| Compound | Symmetry | System | Functional | Result |
|---|---|---|---|---|
| tetragonal LiSr2CuO4 | P4/mmm | - | vdW-DF2 | lowest optical phonon frequency at Γ (imaginary shown as negative) 105.0 cm⁻¹ |
| hexagonal LiNi5 | P-62m | - | MACE-MPA-0 (machine-learned potential) | lowest optical phonon frequency at Γ (imaginary shown as negative) 132.7 cm⁻¹ |
| tetragonal GaAlAs2 | P-4m2 | +5.4% shear strain between [100] and [001] | PBEsol | lowest optical phonon frequency at Γ (imaginary shown as negative) 68.68 cm⁻¹ |
| trigonal Fe3Cu2 | P-3m1 | - | MACE-MPA-0 (machine-learned potential) | lowest optical phonon frequency at Γ (imaginary shown as negative) 27.21 cm⁻¹ |
| tetragonal CrPb4S2Te3 | I4mm | - | PET-OMat-S (machine-learned potential) | lowest optical phonon frequency at Γ (imaginary shown as negative) -46.69 cm⁻¹ |
| monoclinic Y2Au6Al | C2/m | - | MACE-MPA-0 (machine-learned potential) | lowest optical phonon frequency at Γ (imaginary shown as negative) 29.33 cm⁻¹ |
| tetragonal Al7N5P2 | I-4m2 | - | PET-MAD-S 1.6 (machine-learned potential) | lowest optical phonon frequency at Γ (imaginary shown as negative) 106.7 cm⁻¹ |
| orthorhombic CoCuAl2 | Cmme | - | PBEsol | lowest optical phonon frequency at Γ (imaginary shown as negative) 109.2 cm⁻¹ |
| AgAu4Sn | F-43m | - | r²SCAN | lowest optical phonon frequency at Γ (imaginary shown as negative) -53.13 cm⁻¹ |
| PtCu6Al | P-6m2 | - | PET-OMat-S (machine-learned potential) | lowest optical phonon frequency at Γ (imaginary shown as negative) 83.31 cm⁻¹ |
| trigonal HfCo2NiSi5 | P3m1 | - | MACE-MPA-0 (machine-learned potential) | lowest optical phonon frequency at Γ (imaginary shown as negative) 68.71 cm⁻¹ |
| Sr3NiBi2O9 | P-3m1 | - | SevenNet-0 (machine-learned potential) | lowest optical phonon frequency at Γ (imaginary shown as negative) -154.1 cm⁻¹ |
| Ga2Si2O7 | C2/m | - | PBEsol | lowest optical phonon frequency at Γ (imaginary shown as negative) 44.37 cm⁻¹; average high-frequency dielectric constant 3.463; orientationally averaged refractive index in the long-wavelength limit 1.861 |
| hexagonal Co5Al | P-62m | - | PET-OMat-S (machine-learned potential) | lowest optical phonon frequency at Γ (imaginary shown as negative) 140.9 cm⁻¹ |
| Nb5Ir | Cmmm | - | MACE-MPA-0 (machine-learned potential) | lowest optical phonon frequency at Γ (imaginary shown as negative) 109.9 cm⁻¹ |
| cubic TaW2Al | Fm-3m | - | PBEsol | lowest optical phonon frequency at Γ (imaginary shown as negative) 112.7 cm⁻¹ |